First-principles data

Within r²SCAN+D3, La3BiO4Cl4 in P4mm is found to have a volume per atom of 19.2 A^3/atom. Li5Cu3Re8O32 in P2 was studied in r²SCAN, where its volume per atom equals 24.6 A^3/atom. Li2Pt4ZnAl in P4/mmm, #123 was studied in r²SCAN, where its volume per atom equals 13.3 A^3/atom. Within r²SCAN+U, FeScGe2O7 in C2, #5 is found to have a volume per atom of 12.0 A^3/atom. Cs2NaIrF6 in Fm-3m, #225 was studied in r²SCAN, where its volume per atom equals 16.7 A^3/atom. BaCa2Br6 in P-31m, #162 was studied in r²SCAN+rVV10, where its volume per atom equals 36.0 A^3/atom. Within r²SCAN+rVV10, LuAgOSe in Pmn21, #31 is found to have a volume per atom of 17.5 A^3/atom. Within r²SCAN, Ba2NiH5 in I4mm, #107 is found to have a volume per atom of 15.3 A^3/atom. Within r²SCAN, ScB2CO6 in P-1, #2 is found to have a volume per atom of 11.0 A^3/atom. Within r²SCAN, CuAlSnS4 in Cmcm, #63 is found to have a volume per atom of 20.2 A^3/atom. Hf6NiAs2 in P-62m, #189 was studied in r²SCAN, where its volume per atom equals 18.7 A^3/atom. MnCl2 in Cm, #8 was studied in PBE, where its volume per atom equals 24.3 A^3/atom.